Calculated properties

When orthorhombic Ti₆Ru₅Ga in Immm, no. 71 is calculated with r2SCAN, the number of 3d electrons per titanium atom in filled states is 2.8, the E_F-referenced center of mass of the occupied Ti 3d partial DOS is -2.69 eV, the number of 4d electrons per ruthenium atom in filled states is 7.3, the E_F-referenced center of mass of the occupied Ru 4d partial DOS is -3.19 eV, the number of 4s electrons per gallium atom in filled states is 1.2 and the E_F-referenced center of mass of the occupied Ga 4s partial DOS is -7.67 eV.
When orthorhombic Y₃Ni₄Ga₄ in Immm, no. 71 is calculated with r2SCAN, the number of 4d electrons per yttrium atom in filled states is 2.0, the E_F-referenced center of mass of the occupied Y 4d partial DOS is -2.36 eV, the number of 3d electrons per nickel atom in filled states is 8.9, the E_F-referenced center of mass of the occupied Ni 3d partial DOS is -1.87 eV, the number of 4s electrons per gallium atom in filled states is 1.2 and the E_F-referenced center of mass of the occupied Ga 4s partial DOS is -6.71 eV.
When orthorhombic Ba₃Au₂In₃ in Cmcm, no. 63 is calculated with r2SCAN, the number of 5p electrons per indium atom in filled states is 2.7 and the E_F-referenced center of mass of the occupied In 5p partial DOS is -1.82 eV.
When orthorhombic lanthanum aluminum oxide (LaAlO₃) in Cmcm, no. 63 is calculated with r2SCAN, the number of 5d electrons per lanthanum atom in filled states is 1.1, the barycentre of the filled part of the La 5d band referenced to the valence band edge E_v is -1.89 eV, the number of 4f electrons per lanthanum atom in filled states is 0.2, the barycentre of the filled part of the La 4f band referenced to the valence band edge E_v is -0.91 eV, the number of 3p electrons per aluminum atom in filled states is 0.6 and the barycentre of the filled part of the Al 3p band referenced to the valence band edge E_v is -2.62 eV.
We ran r2SCAN on rhombohedral ZrNb₃(PO₄)₆ in R3, no. 146 and found that its number of 2p electrons per oxygen atom in filled states is 4.9 and its barycentre of the filled part of the O 2p band referenced to the valence band edge E_v is -6.24 eV.
When tetragonal CsTlRuO₄ in I-4, no. 82 is calculated with r²SCAN+rVV10, the number of 5p electrons per cesium atom in filled states is 5.9, the barycentre of the filled part of the Cs 5p band referenced to the valence band edge E_v is -8.32 eV, the number of 6s electrons per thallium atom in filled states is 1.8, the barycentre of the filled part of the Tl 6s band referenced to the valence band edge E_v is -4.21 eV, the number of 6p electrons per thallium atom in filled states is 0.5 and the barycentre of the filled part of the Tl 6p band referenced to the valence band edge E_v is -4.25 eV.
We ran r2SCAN on monoclinic Au₃P₁₁ in Cm, no. 8 and found that its number of 5d electrons per gold atom in filled states is 9.6, its barycentre of the filled part of the Au 5d band referenced to the valence band edge E_v is -4.67 eV, its number of 3p electrons per phosphorus atom in filled states is 3.4 and its barycentre of the filled part of the P 3p band referenced to the valence band edge E_v is -5.14 eV.
When trigonal Rb₃Nb₃O₆(BO₃)₂ in P31m, no. 157 is calculated with r2SCAN, the number of 2p electrons per oxygen atom in filled states is 4.9 and the barycentre of the filled part of the O 2p band referenced to the valence band edge E_v is -2.29 eV.
We ran r²SCAN+U on Bi2NiRuO6 in P21/c and found that its number of 4d electrons per ruthenium atom in filled states is 6.0, its barycentre of the filled part of the Ru 4d band referenced to the valence band edge E_v is -3.38 eV, its number of 2p electrons per oxygen atom in filled states is 5.0 and its barycentre of the filled part of the O 2p band referenced to the valence band edge E_v is -4.00 eV.
We ran r2SCAN on orthorhombic Ti₆Fe₅Ir in Immm, no. 71 and found that its number of 3d electrons per titanium atom in filled states is 2.9, its E_F-referenced center of mass of the occupied Ti 3d partial DOS is -2.22 eV, its number of 3d electrons per iron atom in filled states is 6.9, its E_F-referenced center of mass of the occupied Fe 3d partial DOS is -1.88 eV, its number of 5d electrons per iridium atom in filled states is 8.0 and its E_F-referenced center of mass of the occupied Ir 5d partial DOS is -3.84 eV.
When tetragonal Ti₄Rh₅Zn in P4/mmm, no. 123 is calculated with r2SCAN, the number of 3d electrons per titanium atom in filled states is 2.7, the E_F-referenced center of mass of the occupied Ti 3d partial DOS is -2.98 eV, the number of 4d electrons per rhodium atom in filled states is 8.4, the E_F-referenced center of mass of the occupied Rh 4d partial DOS is -3.50 eV, the number of 3d electrons per zinc atom in filled states is 10 and the E_F-referenced center of mass of the occupied Zn 3d partial DOS is -7.60 eV.
We ran r2SCAN on tetragonal CeRh₄B₄ in P4₂/nmc, no. 137 and found that its number of 2p electrons per boron atom in filled states is 2.4 and its E_F-referenced center of mass of the occupied B 2p partial DOS is -4.58 eV.
When orthorhombic BaCa₅Zn₆ in Cmmm, no. 65 is calculated with r2SCAN, the number of 5p electrons per barium atom in filled states is 6.0, the E_F-referenced center of mass of the occupied Ba 5p partial DOS is -13.67 eV, the number of 3d electrons per zinc atom in filled states is 10 and the E_F-referenced center of mass of the occupied Zn 3d partial DOS is -7.19 eV.
We ran r2SCAN on rhombohedral Cr₄Co₈Al₃Ge in R-3m, no. 166 and found that its number of 4s electrons per germanium atom in filled states is 1.4, its E_F-referenced center of mass of the occupied Ge 4s partial DOS is -9.95 eV, its number of 4p electrons per germanium atom in filled states is 3.2 and its E_F-referenced center of mass of the occupied Ge 4p partial DOS is -4.52 eV.
We ran r²SCAN+rVV10 on monoclinic LiInP₂Se₆ in C2, no. 5 and found that its number of 5s electrons per indium atom in filled states is 1.0, its barycentre of the filled part of the In 5s band referenced to the valence band edge E_v is -5.82 eV, its number of 5p electrons per indium atom in filled states is 1.7, its number of 3p electrons per phosphorus atom in filled states is 3.0, its number of 4p electrons per selenium atom in filled states is 4.4 and its barycentre of the filled part of the Se 4p band referenced to the valence band edge E_v is -2.36 eV.
When BaMoTeO5F2 in P21/c is calculated with r2SCAN, the number of 5p electrons per barium atom in filled states is 5.9, the barycentre of the filled part of the Ba 5p band referenced to the valence band edge E_v is -10.13 eV, the number of 4d electrons per molybdenum atom in filled states is 3.3, the barycentre of the filled part of the Mo 4d band referenced to the valence band edge E_v is -4.21 eV, the number of 5s electrons per tellurium atom in filled states is 1.4 and the barycentre of the filled part of the Te 5s band referenced to the valence band edge E_v is -7.85 eV.